{"formula": "Ba2Sc2O5", "sg": "Pbam, no. 55", "xc": "r²SCAN", "energy to create one oxygen vacancy on a crystal facet [eV]": 6.06}
{"formula": "cubic perovskite barium titanate", "case": "element: O", "xc": "r²SCAN", "energy to create one oxygen vacancy on a crystal facet [eV]": 4.96}
{"formula": "Y3VO6", "sg": "Cmc21, no. 36", "case": "element: O", "xc": "r²SCAN+U", "energy to create one oxygen vacancy on a crystal facet [eV]": 6.03}
{"formula": "KGe2V3O9", "sg": "P63/mmc, no. 194", "xc": "r²SCAN+U", "energy to create one oxygen vacancy on a crystal facet [eV]": 2.49}